DFT results

am-InGaZnO₄, O atom (bonded to 2 In and 1 Zn; 3.61 Å from the defect) at interstitial H (charge +1; as a hydroxyl; nearest metals Ga at 2.3 Å, Zn at 2.6 Å, In at 2.8 Å, In at 2.9 Å and In at 3.0 Å); HSE06 on r2SCAN geometries (remark: such values missed their lab check; a learned potential made the glass; includes a lasting rearrangement of the glass); ¹⁷O NMR quadrupolar coupling parameter C_Q 4.28 MHz